* KBa₇Sr₇Cm(O₂)₁₆ [P1]: r2SCAN calculated bandgap 3.14 eV
* CaMgO₆Pb₂ [R3]: r2SCAN D_calc 7.22 g/cm3, ΔE vs. competing phases 23 meV atom⁻¹, E_coh 4.50 eV atom⁻¹